Simulation summary

We ran r2SCAN on InAg2BaSe4 [I-42m, #121] (remark: doubtful: the average over energy may be far from the value at the Fermi level itself, and can even change the other way) and found that its electronic density of states near the Fermi level (within about 0.4 eV) is 0.276 states/eV per atom.
When Zn substituting for Cu (6-fold site) in LaCu7O12 [Im-3] (1 in 14) is calculated with PBEsol, the electronic density of states near the Fermi level (within about 0.4 eV) is 0.439 states/eV per atom.
We ran r2SCAN on a substitutional silver impurity at the gold site in BiAu4Ba [F-43m, #216] (site fraction 1/16) and found that its electronic density of states near the Fermi level (within about 0.4 eV) is 0.309 states/eV per atom.
We ran r2SCAN on Co6MnP4 [P-6m2, #187] and found that its electronic density of states near the Fermi level (within about 0.4 eV) is 0.486 states/eV per atom, its spin polarization near E_F is -26.87 % and its largest atomic spin magnetic moment is 3.972 μB.
We ran HSE12s on a substitutional arsenic impurity at the antimony site (next to 4 Ca and 8 Sb) in calcium diantimonide (CaSb2) [Fddd, #70] (site fraction 1/16) (remark: doubtful) and found that its electronic density of states near the Fermi level (within about 0.4 eV) is 0.241 states/eV per atom.
When a neutral gold-on-copper antisite defect (4-fold site) in Cu3AuBa2As4 [P-4m2, #115] (calculated in a cell of 40 atoms) is calculated with r2SCAN, the electronic density of states near the Fermi level (within about 0.4 eV) is 0.368 states/eV per atom.
We ran HISS on a substitutional palladium impurity at the rhodium site in AgRh2Sr6 [P-31m, #162] (dopant: Pd, 16.7%) and found that its electronic density of states near the Fermi level (within about 0.4 eV) is 0.491 states/eV per atom.
We ran r2SCAN on a substitutional sulfur impurity at the selenium site (next to 4 Cu) in Cu4TeSe5 [Pmmn, #59] (site fraction 1/20) and found that its electronic density of states near the Fermi level (within about 0.4 eV) is 0.575 states/eV per atom.
We ran LDA on a neutral fluorine vacancy defect (2-fold site) in CdNaK2F6 [I4/m, #87] (calculated in a cell of 30 atoms) (remark: doubtful: the average over energy may be far from the value at the Fermi level itself, and can even change the other way) and found that its electronic density of states near the Fermi level (within about 0.4 eV) is 0.511 states/eV per atom.
We ran HSE06 on a neutral Au vacancy (site 2 of 2) in Au6AgSn [P-6m2] (24-atom cell) (remark: doubtful) and found that its electronic density of states near the Fermi level (within about 0.4 eV) is 0.233 states/eV per atom.
We ran rev-vdW-DF2 on Nb substituting for Hf in HfTi4C2N3 [I4mm] (1 in 5) and found that its electronic density of states near the Fermi level (within about 0.4 eV) is 0.341 states/eV per atom.
When TaCs2Cl4I2 [I4/mmm, #139] is calculated with PBEsol (remark: doubtful: a missing or small moment may come from starting with too little spin, or none), the electronic density of states near the Fermi level (within about 0.4 eV) is 0.760 states/eV per atom.
We ran HSE06 on HgCs2F5 [P4/mmm, #123] and found that its electronic density of states near the Fermi level (within about 0.4 eV) is 0.366 states/eV per atom.
We ran r2SCAN on a substitutional lead impurity at the indium site in InAgYCa [F-43m, #216] (site fraction 1/8) and found that its electronic density of states near the Fermi level (within about 0.4 eV) is 0.460 states/eV per atom.
We ran optB88-vdW on a substitutional chlorine impurity at the selenium site (next to 2 Ga and 2 In) in Ga3In3Se8 [R-3m, #166] (site fraction 1/16) and found that its electronic density of states near the Fermi level (within about 0.4 eV) is 0.305 states/eV per atom.
When a substitutional lanthanum impurity at the barium site in double perovskite ReCaBa2O6 [Fm-3m, #225] (site fraction 1/8) is calculated with OFR2, the electronic density of states near the Fermi level (within about 0.4 eV) is 0.543 states/eV per atom.
We ran r²SCAN+rVV10 on a neutral Sc vacancy in Sc2IrNi3 [R-3m] (24-atom cell) and found that its electronic density of states near the Fermi level (within about 0.4 eV) is 0.836 states/eV per atom.
We ran PBEsol on Bi2Pd4Ca3 [C2/m, #12] and found that its electronic density of states near the Fermi level (within about 0.4 eV) is 0.380 states/eV per atom.
We ran r²SCAN+SOC on a neutral gallium-on-titanium antisite defect (14-fold site) in GaTi4C2 [Cmcm, #63] (calculated in a cell of 42 atoms) and found that its electronic density of states near the Fermi level (within about 0.4 eV) is 0.485 states/eV per atom.
We ran PBEsol on a neutral nickel vacancy defect (site 1 of 3) in Ni5Cr3 [Cmmm, #65] (calculated in a cell of 32 atoms) (remark: doubtful) and found that its electronic density of states near the Fermi level (within about 0.4 eV) is 1.241 states/eV per atom, its spin polarization near E_F is 33.28 %, its total magnetic moment per cell is 7.726 μB and its largest atomic spin magnetic moment is 1.831 μB.
We ran r2SCAN on Zr2CuSb3 [P-4m2, #115] and found that its electronic density of states near the Fermi level (within about 0.4 eV) is 0.504 states/eV per atom.
When a substitutional fluorine impurity at the oxygen site in barium ruthenium trioxide (BaRuO3) [P63mc, #186] (dopant: F, 16.7%) is calculated with vdW-DF2, the electronic density of states near the Fermi level (within about 0.4 eV) is 0.532 states/eV per atom.
When a substitutional tin impurity at the gallium site in GaPd5Y [P4/mmm, #123] (site fraction 1/4) is calculated with HISS, the electronic density of states near the Fermi level (within about 0.4 eV) is 0.204 states/eV per atom.
When neutral interstitial barium in Sn4Au3CaBa2 [P-4m2, #115] (calculated in a cell of 30 atoms) is calculated with r2SCAN, the electronic density of states near the Fermi level (within about 0.4 eV) is 0.384 states/eV per atom.
When neutral interstitial indium in Bi4InSe7 [P-3m1, #164] (calculated in a cell of 36 atoms) is calculated with r²SCAN+SOC, the electronic density of states near the Fermi level (within about 0.4 eV) is 0.283 states/eV per atom.
When neutral hydrogen in an interstitial position in GaIr2Ta [P4/mmm, #123] (calculated in a cell of 32 atoms) is calculated with TM, the electronic density of states near the Fermi level (within about 0.4 eV) is 0.365 states/eV per atom.
We ran r2SCAN on CrMnTiO6 [P312, #149] (remark: not the ground state) and found that its electronic density of states near the Fermi level (within about 0.4 eV) is 0.294 states/eV per atom, its spin polarization near E_F is 99.99 %, its largest atomic spin magnetic moment is 2.783 μB and its ΔH_mix relative to TiMn2O6 (P-31m) and TiCr2O6 (P-31m) is 16.48 meV/atom.
We ran HSE06 on GaPt3La2Si4 [C222, #21] and found that its electronic density of states near the Fermi level (within about 0.4 eV) is 0.261 states/eV per atom.
We ran LDA on neutral hydrogen in an interstitial position in InNi5Te [P4/mmm, #123] (calculated in a cell of 28 atoms) and found that its electronic density of states near the Fermi level (within about 0.4 eV) is 0.633 states/eV per atom.
When GaAu4La2Si3 [P-4m2, #115] is calculated with r2SCAN, the electronic density of states near the Fermi level (within about 0.4 eV) is 0.347 states/eV per atom.
We ran MS1 on a substitutional iridium impurity at the cobalt site in Al4AgNiCo2 [C2/m, #12] (site fraction 1/8) and found that its electronic density of states near the Fermi level (within about 0.4 eV) is 0.420 states/eV per atom.
We ran r²SCAN-L on Sn4AuAg9 [P1, #1] (two widely spaced dopants) and found that its electronic density of states near the Fermi level (within about 0.4 eV) is 0.312 states/eV per atom.